Compound & System & Theory & Remark & Result \\
\hline
SiO2/strained-Si0.75Ge0.25(001) (in-plane lattice constant of Si) & O vacancy (charge 0; 5.6 Å into the amorphous SiO2 from the interface; nearest its centre are Si at 1.3 Å, Si at 1.3 Å and O at 2.3 Å) in a stack & PBEsol on HSE06 geometries & atoms' shifts narrowly missed their lab check; one small model of the interface; the alloy is an ordered stand-in & initial-state Si 2p binding-energy shift caused by the defect (mean over 2 atoms 1.3 Å from the defect's centre) -0.03 eV; initial-state O 1s binding-energy shift caused by the defect (mean over 2 atoms 2.3 Å from the defect's centre) 0.14 eV; initial-state O 1s binding-energy shift caused by the defect (one atom 2.4 Å from the defect's centre) 0.10 eV; initial-state O 1s binding-energy shift caused by the defect (mean over 3 atoms 2.5 Å from the defect's centre) 0.03 eV; initial-state Si 2p binding-energy shift caused by the defect (one atom 3.7 Å from the defect's centre) 0.16 eV; initial-state O 1s binding-energy shift caused by the defect (one atom 3.7 Å from the defect's centre) 0.05 eV \\
model structure 2 for the SiO2-on-Si(001) system & interstitial H (charge +1; 0.3 Å into the Si from the interface; nearest its centre are H at 0.0 Å, Si at 1.7 Å and Si at 1.7 Å) in a stack & PBEsol on HSE06 geometries & atoms' shifts narrowly missed their lab check; one small model of the interface & initial-state Si 2p binding-energy shift caused by the defect (one atom 1.7 Å from the defect's centre, the lower in value of 2 sorts there) 0.94 eV; initial-state Si 2p binding-energy shift caused by the defect (one atom 1.7 Å from the defect's centre, the higher in value of 2 sorts there) 1.02 eV; initial-state O 1s binding-energy shift caused by the defect (mean over 2 atoms 2.6 Å from the defect's centre) 0.80 eV; initial-state Si 2p binding-energy shift caused by the defect (one atom 2.9 Å from the defect's centre) 0.40 eV; initial-state O 1s binding-energy shift caused by the defect (mean over 2 atoms 3.0 Å from the defect's centre) 0.40 eV; initial-state Si 2p binding-energy shift caused by the defect (one atom 3.1 Å from the defect's centre) 0.60 eV \\